DD-r2SCAN run on InGaZnO4 [P2/m], Li on Zn's site next to a vacancy of O, with its cations ordered, on the O site with 3 In + 1 Zn neighbours at a mean 2.12 Å, net spin 1 μB at charge 0 and 0 μB at charge -1 (remark: one charge is never the lowest (negative U); such values missed their lab check) finished: emission width at 0 K (hole capture at charge -1) = 0.45 eV